Calculated properties

| Formula | Case | Theory | Remark | E_vac(modified) − E_vac(unmodified), each relative to the potential deep in the slab [eV] |
|---|---|---|---|---|
| SrO-terminated (001) face of tetragonal SrTiO3, bare to begin with, after each of 2.5 O per nm² is replaced by 2 Br | 1.21 nm² cell | HSE06//r2SCAN+rVV10 | a rebuilt layer, which a real surface needn't reach | 3.35 |
| fluorinated anatase TiO2(101) with 5.2 terminal and 5.2 bridge-bonded F/nm², after 2:1 F-for-O substitution at 2.6 O/nm² | 1.16 nm² cell | r2SCAN+rVV10 | a rebuilt layer, which a real surface needn't reach | -0.06 |
| Ge(111), each top Ge atom capped by one H, after adsorption of 1.6 HF nm⁻² | 1.25 nm² cell | rev-vdW-DF2//r2SCAN+rVV10 | a rebuilt layer, which a real surface needn't reach; r2SCAN+rVV10 missed its lab check on level shifts | 0.56 |
| Cl adsorbed on clean In0.5Ga0.5As(110), coverage 12.3 nm⁻² | 1.46 nm² cell | r2SCAN+rVV10 | a rebuilt layer, which a real surface needn't reach; the alloy is an ordered stand-in; this method missed its lab check on level shifts | 1.53 |
| 4H-SiC(11-20) with 18.6 H per nm² adsorbed onto the initially bare surface | 1.07 nm² cell | HSE06//r2SCAN+rVV10 | a rebuilt layer, which a real surface needn't reach; r2SCAN+rVV10 missed its lab check on level shifts | -0.81 |
| hydroxylated bixbyite Y2O3(111) [3.1 bridging OH nm⁻², 0.5 OH nm⁻² → Br] | 1.94 nm² cell | r2SCAN+rVV10 | - | 0.40 |
| S-substituted amorphous Al2O3 (7.2 O/nm² replaced, initially bare surface) | 1.11 nm² cell | RPBE//r2SCAN+rVV10 | a rebuilt layer, which a real surface needn't reach; one patch of a glass that a learned potential made | 1.05 |
| (10-10) surface of β-Si3N4 bearing 4.5 NH2 and 4.5 NH per nm², after 3.0 NH2 per nm² were replaced by Br | 1.32 nm² cell | HSE06//r2SCAN+rVV10 | - | 1.15 |
| OH-terminated Si(111) (one OH per top Si) with 5.2 OH per nm² replaced by F | 1.15 nm² cell | HSE06//r2SCAN+rVV10 | r2SCAN+rVV10 missed its lab check on level shifts | 1.36 |
| hydroxyl-terminated MgO(111) slab (13.1 bridging OH/nm²) that has adsorbed 1.1 HCl/nm² | 0.92 nm² cell | rev-vdW-DF2//r2SCAN+rVV10 | - | 2.27 |
| surface-hydroxylated m-ZrO2(001) having 7.5 bridging hydroxyls (OH) per nm² and then taking up 1.9 HCl/nm² | 1.07 nm² cell | r2SCAN+rVV10 | - | 0.55 |
| fluorinated rutile GeO2 (110) facet (initially 5.6 bridging and 5.6 terminal F/nm²) at a surface uptake of 0.9 HF/nm² | 1.07 nm² cell | HSE06//r2SCAN+rVV10 | sensitive to the slab's thickness | 0.22 |
| originally bare (010) face of alpha-MoO3 with 3.1 oxygen atoms removed per square nanometer and 2 F put in place of each | 1.29 nm² cell | RPBE//r2SCAN+rVV10 | the slab may be too thin | -0.24 |
| initially clean GaAs(110) with 0.7 adsorbed HBr molecules per nm² | 1.35 nm² cell | r2SCAN+rVV10 | this method missed its lab check on level shifts | 0.24 |
| GaN(10-10), with one OH on each top Ga and one H on each top N, after replacing 6.1 OH per nm² by Cl | 0.99 nm² cell | rev-vdW-DF2//r2SCAN+rVV10 | - | 1.18 |